First-principles data

When p-type conduction in MgHg₂Se₃ (Imm2) is calculated with HSE06 with spin–orbit coupling, the Seebeck coefficient S at T = 600 K and doping concentration 1e+18 cm⁻³ is 606 μV K⁻¹, the Seebeck coefficient S at T = 600 K and doping concentration 1e+19 cm⁻³ is 410 μV K⁻¹, the Seebeck coefficient S at T = 600 K and doping concentration 1e+20 cm⁻³ is 229 μV K⁻¹ and the Seebeck coefficient S at T = 600 K and doping concentration 1e+21 cm⁻³ is 92 μV K⁻¹.
We ran DFT (r2SCAN) on CuWO₄ (P-1) and found that its W–O nearest-neighbor distance is 1.74 angstrom and its Cu–O nearest-neighbor distance is 1.91 angstrom.
We ran DFT (r2SCAN) on LiGeBO₄ (I-4) and found that its wavenumber ν̃ of the most intense IR line is 924 cm⁻¹, its maximum IR mode intensity is 2251 km/mol, its IR intensity summed over all modes is 5222 km/mol and its wavenumber of the highest-lying longitudinal polar phonon is 1095 cm⁻¹.
When shandite-type Rh₃Pb₂Se₂ is calculated with PBEsol with spin–orbit coupling, the T_c using a Morel–Anderson pseudopotential μ* of 0.10 is 1.5 K and the T_c using a Morel–Anderson pseudopotential μ* of 0.16 is 0.49 K.
We ran r²SCAN+rVV10 on La₃MgAlSe₇ (P6₃) (for T = 300 K) and found that its phonon thermal conductivity in the a direction inside one 100 nm grain is 0.85 W/(m K), its b-axis lattice thermal conductivity of a single 100 nm grain is 0.85 W/(m K) and its lattice thermal conductivity along the c axis within a single 100 nm grain is 1.5 W/(m K).
We ran r²SCAN+rVV10 on GeS (P63mc) (at 300 K) and found that its median v_g (heat carriers, highest-κ direction) is 2.0 km s⁻¹ and its median τ_ph (heat carriers, highest-κ direction) is 4.8 ps.
We ran r²SCAN+U on LiNbO3-type MnSnO₃ (remark: without LO-TO splitting) and found that its highest optical phonon frequency at Γ is 694 cm⁻¹.
We ran DFT (r2SCAN) on BeCdSn₂P₄ (I-4) and found that its VBM shift per unit temperature at 300 K excluding lattice expansion is 0.11 meV/K, its ZPR_v at fixed lattice constants is 24 meV and its fixed-lattice ΔE_VBM(300 K) is 45 meV.
When CdZnTeSe (I212121) (at 300 K) is calculated with r²SCAN+rVV10, the size of cubic forces relative to harmonic forces in per cent for classical thermal motion is 23, the 100 × τ_4ph⁻¹/τ_total⁻¹ for heat-carrying modes is 20 and the percentage contribution of tunneling to thermal conductivity is 2.
When WCoP₂ (P6₃/mmc) is calculated with DFT (r2SCAN), the average W vibrational frequency ω_av is 157 cm⁻¹, the average Co vibrational frequency ω_av is 207 cm⁻¹ and the average P vibrational frequency ω_av is 346 cm⁻¹.
We ran hybrid DFT (HSE06) on MgHf₂O₅ (Cmcm) and found that its clamped-ion dielectric permittivity ε(∞) is 3.39, its index of refraction is 1.84, its birefringence δ is 0.058, its reflectivity below the band gap is 0.088 and its α_e is 11.2 Å³ per formula unit.
When cobalt blue (CoAl₂O₄) (for T = 600 K) is calculated with r²SCAN+U, the κ_lat is 13 W/(m K), the isotopically pure κ_ph is 13 W/(m K), the lattice thermal conductivity κ_L for 100 nm grains is 9.4 W/(m K), the lattice thermal diffusivity α_L is 3.3 mm²/s, the volumetric specific heat at constant volume is 3.91 MJ/(m³ K) and the heat-capacity-weighted anharmonic linewidth-to-frequency ratio in percent is 1.9.